Computed values

HSE06-D3//r²SCAN+rVV10 run on bis(bis(trimethylsilyl)amido)germanium adsorbed on α-cristobalite SiO2(101) with 4.9 single silanols per nm², undissociated, 0.61 molecules/nm² (remark: the same calculation in r2SCAN+rVV10 missed its lab check) finished: adsorption energy (negative if bound) = -1.10 eV
transition-state theory on r²SCAN+rVV10 run on H-covered Si(001)-2×1, reaction SnCl4(g) + H* → SnCl3* + HCl(g) (exchange with a surface group; the two bonds swap partners) at a surface Ge atom next to Ge, lateral cell area of 2.36 nm² (remark: not checked against measurements; other bonds change too) finished: log10 k (s⁻¹) for barrier crossing from the adsorbed state, 800 °C = 8.3, log10 k (s⁻¹) for barrier crossing from the adsorbed state, 1000 °C = 9.0
scalar-relativistic Hartree-Fock run on an isolated pair of neutral Si and I atoms, lowest electronic state found, head-on collision, by centre-of-mass energy (remark: not checked against measurements) finished: r_min at 1000 eV = 0.563 Å, r_min at 3000 eV = 0.3773 Å
GGA-PBEsol run on single Mo adatom on Ru(0001) with 0.25 ML Ir substituted into the top layer (remark: the same calculation in r2SCAN+rVV10 missed its lab check on metal adatoms; the added element's arrangement is assumed) finished: Eb of the adatom relative to the free atom (negative = bound) = -6.004 eV
a collision-limit estimate on ωB97M-V//PBE0-D3(BJ) run on gas-phase reaction Hf(NH2)3(NMe2) → Hf(NH2)2(NMe2) + NH2 (remark: not checked against measurements; a structure keeps a stray imaginary mode) finished: common logarithm of an upper bound on the high-pressure-limit rate constant in s⁻¹ at 200 °C = -30.8, common logarithm of an upper bound on the high-pressure-limit rate constant in s⁻¹ at 300 °C = -22.3, common logarithm of an upper bound on the high-pressure-limit rate constant in s⁻¹ at 400 °C = -16.4
PBEsol ΔSCF on r²SCAN+rVV10 geometries run on uncovered (111) face of iridium, O atom (bonded to H and C, and to Ir of the surface) of intact adsorbed CF3COOH, adsorbate coverage of 0.98 per nm² (remark: not checked against measurements) finished: XPS chemical shift of O 1s vs. O bonded to H and C in the free CF₃COOH molecule, corrected by adding the adsorbate-free surface's work function = -3.32 eV
r²SCAN + T-matrix and Boltzmann transport run on MgO (Fm3̄m), substitutional Ag impurity at the Mg site, charge state -1, free-carrier scattering neglected (remark: this method missed its lab check on dopants that give free carriers; the defect's scattering is probably a little low) finished: lattice thermal conductivity at 300 K for a defect concentration of 1 × 10¹⁷ cm⁻³ = 53.7 W/m·K, lattice thermal conductivity at 300 K for a defect concentration of 1 × 10¹⁸ cm⁻³ = 53.4 W/m·K, lattice heat conductivity for 1 × 10¹⁹ defects per cubic centimeter at 300 K = 51.1 W/m·K, lattice thermal conductivity at 300 K for a defect concentration of 1 × 10²⁰ cm⁻³ = 39.6 W/m·K, lattice thermal conductivity κL (300 K, 1e21 defects/cm³) = 17.4 W/m·K
ωB97M-V/SMD//B3LYP-D4 run on aqueous cleavage of the Sn-O bond of Sn(CH3)(OH)2-OSn(OH)2CH3 (a cluster model of a tin-oxo resist) by oxalic acid, explicit solvation by 3 further H2O, 1 mol dm⁻³ etchant, mechanism in which the metal first coordinates the new ligand (remark: this method missed its lab check; includes the metal's uptake of water; the metal may hold too few waters; forms with a further bridge, which can be much lower, were left out) finished: ΔG‡ of TS4 (Sn–O bond scission) measured from the separated reactants at 25 °C = -38.3 kJ/mol, G_rel of the product complex (25 °C, reference: infinitely separated reactants) = -51.1 kJ/mol
a collision-limit estimate on ωB97M-V//PBE0-D3(BJ) run on gas-phase reaction Zr(iBu)(NMe2)3 → Zr(NMe2)3 + iBu (remark: not checked against measurements) finished: common logarithm of an upper bound on the high-pressure-limit rate constant in s⁻¹ at 200 °C = -12.9, common logarithm of an upper bound on the high-pressure-limit rate constant in s⁻¹ at 300 °C = -7.1, common logarithm of an upper bound on the high-pressure-limit rate constant in s⁻¹ at 400 °C = -3.0
PBE0-D3(BJ)/SMD//B3LYP-D4 run on the aqueous cleavage of the In-N bond of InCl2(H2O)-NH2 (a cluster model of InN) by H3PO4, 3 further explicit waters, etchant at 1 mol/L, a path on which the metal first binds the new group (remark: this method missed its lab check; the change with temperature is unreliable; the metal has fewer neighbors than in many solids, so may react far more easily than its film; the metal may hold too few waters; ωB97M-V's barriers on metals are below measured ones) finished: common logarithm of the transition-state theory (TST) rate per bond per second in 1 molar etchant at 80 °C = 3.5, common logarithm of the transition-state theory (TST) rate per bond per second in 1 molar etchant at 160 °C = 5.2
ωB97X-D3(BJ) run on the reactant complex of the gas-phase oxidative addition Ni(CO)3 + H2O → NiH(OH)(CO)3, singlet finished: entropy with respect to the infinitely separated reactants (298 K, 1 bar) = -112.9 J/(mol K), net Hirshfeld charge on the first reactant moiety = -0.16 e
r²SCAN on r²SCAN+rVV10 geometries run on Si(111):H with a single H on every topmost Si atom, O atom (in OH; bonded to H, and to Si of the surface; one of 2 alike) of reacted H2O2 (split into 2 × OH (on Si)), adsorbate coverage of 0.87 per nm² (remark: other products may be lower) finished: Bader atomic charge q(O) in the electronic ground state = -1.44 e, O Bader charge (core-hole state, incl. hole charge) = -0.90 e, number of electrons gained by the adsorbate on core-hole formation from Bader analysis, which overestimates the charge transfer = 0.21, range of initial-state O 1s core-level shifts among like atoms (max − min) = 0.25 eV